First-principles data

| compound | space group | case | functional | remark | result |
|---|---|---|---|---|---|
| gas-phase dissociative ionization e⁻ + ScCp2(SiH3) → ScCp(SiH3) + Cp⁺ + 2 e⁻ | - | - | r²SCAN-D4//ωB97X-D3(BJ) | not checked against measurements | thermochemical threshold energy at 0 K 12.60 eV |
| (2×1)-reconstructed Si(100) surface with each dimer capped by one OH and one H and all OH on the same side of the row | - | band of the antisymmetric Mo-O stretch of O bonded to Mo and Si (mixed with the Si-O stretch of O bonded to Mo and Si; one mode per cell) at the reacting site after the step O-H* + O-MoO2Cl* → (O)2MoO2* + HCl (earlier: MoO2Cl2 binds at O-H and loses Cl as HCl), 1.2 nm² cell | r²SCAN+rVV10 | the product may have lower forms | harmonic wavenumber 627 cm-1; harmonic wavenumber with D in place of H 627 cm-1 |
| surface step RuCl2(CO)3(ads) → RuCl2(CO)2(ads) + CO(ads) on RuSi(110) (CsCl type, Ru/Si termination) with 14.4 preadsorbed Si per nm² | - | simulation cell of 0.97 nm² in the surface plane | harmonic transition-state theory on r²SCAN+rVV10//rev-vdW-DF2 | the same calculation in rev-vdW-DF2 missed its lab check on clean surfaces' barriers; the barrier may be too high, as the path starts above the reactants' lowest state; only an estimate, as no saddle converged; may be too fast, as any rise to the separated fragments isn't counted | log10 of the reaction probability per collision from the gas (300 °C) 0.0 |
| Ga$_7$AlAs$_8$ | F-43m, No. 216 | lead substitutional on gallium, an ordered alloy, on the 4a site with 4 As neighbours at a mean 2.46 Å | DFT-HSE06 | this method missed its lab check | highest stable charge 1 e; lowest stable charge 0.00 e |